crystal  system  theory  remark  result
an O vacancy near the interface of amorphous ZrO2 on amorphous Al2O3  1.9 Å into the amorphous Al2O3 from interface 1  DFT-HSE06  one site in one model; one charge is only metastable; the glass itself may hold the carrier; includes a wider rearrangement of the stack; a lower structure may be missing; this method missed its lab check  E(+2/+1) − EV, with EV of amorphous ZrO₂ 6.02 eV
complex of one oxygen vacancy and 2 hydrogen atoms near the a-ZrO₂/a-SiO₂ interface  1.2 Å into the amorphous ZrO2 from interface 1  TASK  one site in one model; a metastable level in HSE06; the same calculation in HSE06 missed its lab check  E(+2/+1) − EV, with EV of amorphous ZrO₂ 3.85 eV; E(+1/0) − EV, with EV of amorphous ZrO₂ 1.93 eV